First-principles data

compound & symmetry & observed & theory & remark & formation energy [eV/atom] \\
\hline
titanium tungsten aluminum carbide (TiW₃Al₂C₂) & P6̄m2, hexagonal & - & MACE-MPA-0 (machine-learned potential) & - & -0.2 \\
ordered Cd₀.₇₅Mg₀.₂₅Se & R3̄m, rhombohedral & - & DFT (r2SCAN) & - & -0.9 \\
cadmium scandium sulfide (CdSc₂S₄) & I4̄, tetragonal & - & PET-MAD-S 1.6 (machine-learned potential) & - & -1.6 \\
strontium titanium zirconium oxide (Sr₃Ti₂ZrO₉) & P4/mmm, tetragonal & - & DFT (r2SCAN) & doubtful: it includes the strain energy of another functional's geometry & -3.5 \\
titanium chromium phosphide (TiCrP) & P6̄2m, hexagonal & - & DFT (PBE) & - & -1.0 \\
YbMn2Sb2 & P-3m1 & - & PET-OMat-S (machine-learned potential) & - & -0.2 \\
ordered Zr₀.₂₅Hf₀.₅Ti₀.₂₅O₂ & C222, orthorhombic & - & MACE-MPA-0 (machine-learned potential) & - & -3.5 \\
Sn2SrCaZr4O12 & I4/mmm & - & DFT (r2SCAN) & doubtful: it includes the strain energy of another functional's geometry & -3.0 \\
manganese gallium nitride & Pm3̄m, cubic & - & DFT (PBEsol) & - & -0.4 \\
ordered Ge₁.₅Si₁.₅N₄ & P6̄, hexagonal & - & DFT (PBE) & doubtful: it includes the strain energy of another functional's geometry & -0.5 \\
Ag-Co-Sn compound Ag₃Co₃Sn₂ & R3̄m, rhombohedral & - & DFT (PBEsol) & doubtful: it includes the strain energy of another functional's geometry & 0.2 \\
GST-124 & R3̄m, rhombohedral & formation enthalpy -79.14 kJ/mol (layered tetradymite-like, 298 K, silver-saturated, extrapolated from 455-505 K, EMF of galvanic cells) & MACE-MPA-0 (machine-learned potential) & doubtful: it includes the strain energy of another functional's geometry & 0.0 \\